First-principles data

LDA run on MgSiO₃ (space group C2/m) (remark: doubtful: it includes the strain energy of another functional's geometry) finished: formation energy per atom = -3.01 eV/atom [measured: MgSiO3 (enstatite (orthorhombic), Pbca): formation enthalpy = -1545.6 kJ/mol, or -3.2037 eV/atom (298.15 K)]
PBEsol run on CsCl-type TiRu, (110) facet, 10.8 Å thick finished: electron work function = 4.57 eV